Computed values

Task: estimate the DFT (r2SCAN) result for orthorhombic Al5Sc3 (Cmcm, #63).
Answer: volume 18.7 Å³ per atom

Q: What does DFT (r2SCAN) give for hexagonal ordered Zr2CSe0.5S0.5 (P-6m2, #187)?
A: The volume is 16.0 Å³ per atom.

Task: estimate the DFT (r2SCAN) result for hexagonal In5Ag3 (P63/mcm, #193).
Answer: volume 22.6 Å³ per atom

Q: What does DFT (r2SCAN) give for monoclinic Cd2MgSrF8 (P2/m, #10)?
A: The volume is 14.8 Å³ per atom.